Calculated properties

ZnHfN2 (zinc hafnium nitride) in P3m1 (carriers: electrons) was studied in a model fitted to full electron-phonon transport (PBEsol, on bands fitted to HSE06's, with spin-orbit coupling), where its optimal orientation-averaged n-type S²σ from a model fitted to full e-ph matrix elements equals 21 μW/(cm K²).

Within a model fitted to full electron-phonon transport (PBEsol, on bands fitted to HSE06's), Mg2ZnS3 in Cc (carriers: electrons) is found to have an optimal orientation-averaged n-type S²σ from a model fitted to full e-ph matrix elements of 3.6 μW/(cm K²).

Mg2HgZnS4 (magnesium mercury zinc sulfide) in I-42m (carriers: electrons) was studied in a model fitted to full electron-phonon transport (PBEsol, on bands fitted to HSE06's), where its optimal orientation-averaged n-type S²σ from a model fitted to full e-ph matrix elements equals 3.3 μW/(cm K²).